[PBE] CoLa4LiO8 (Cmmm, #65): magnetic moment per atom = 0.00 μ_B/atom
[r²SCAN] CrIBr2 (C2/m, #12): r2SCAN saturation magnetization μ_0M_s = 0.30 T
[r²SCAN] L12 FeNi3 (Pm-3m): ΔE_f = -0.13 eV/atom
[r²SCAN] TlMnTe2 (P-3m1): ΔE_f = -0.43 eV/atom
[HSE06] chalcopyrite MnSiP2: calculated energy gap = 2.17 eV
[r²SCAN] ordered Hf0.375Zr0.625SiO4 (P2, #3): density = 5.49 g/cc, formation energy ΔE_cp relative to the most competing phases = 0 meV atom⁻¹, cohesive energy = 7.09 eV/atom
[r²SCAN] Al3Pd2NiY3 (P-62m, #189): magnetic moment per atom = 0.00 μ_B/atom
[r2SCAN+U] VYb2O4 (P42/ncm, #138): calculated energy gap = 0.00 eV